We ran PBEsol on HSE06 geometries on Cd on Ga's site next to Si on Ga's site in wurtzite GaN (P63mc) (charge +1, spin 1/2, about C1 symmetry, nucleus: Ga with 4 N at 1.93 to 1.95 Å, 1.95 Å from the atom with the most spin, the lower in isotropic coupling's size of 2 such) and found that its e²qQ/h for ⁶⁹Ga is 10.4 MHz and its spin-up minus spin-down electron count in the atom's Voronoi cell is -0.001 electrons.